Calculated properties

crystal, symmetry, case, method, remark, result
Hf-In compound HfIn, Pnma, -, LAK, doubtful: it includes the strain energy of another functional's geometry, ΔE_f 0.05 eV atom⁻¹
As1 In3 N1 P1, P3m1, -, DFT-PBE, -, ΔE_f 0.04 eV atom⁻¹
As1 Nb1 P1 V1, Imm2, -, PET-OMAD-S (machine-learned potential), -, modulus of rigidity (Hill average) 95.33 GPa; Hill Young's modulus E_H 240.1 GPa; highest Γ-point phonon frequency of the simulation cell 386.9 cm^-1
S1 Se1 Te2 Zn4, P3m1, superlattice with a 2 + 2 repeat, DFT-PBE, -, m_e* 0.10 m_e
NbS2 (niobium sulfide), -, two-dimensional crystal, PET-OMat-S (machine-learned potential), doubtful: it includes the strain energy of another functional's geometry, ΔE_f -1.02 eV atom⁻¹
ThCr2Si2-type SrCo2P2, I4/mmm, -, TPSS, -, calculated energy band gap 0.00 eV
Al4 As4 Ga1 In1 P2, Pmm2, superlattice with a 1 + 1 repeat, PET-OMAD-S (machine-learned potential), -, ΔE_f -0.40 eV atom⁻¹
ZnHgHf2O6 (zinc mercury hafnium oxide), R32, superlattice with a 1 + 1 repeat, DFT-PBEsol, -, ΔE_f -2.47 eV atom⁻¹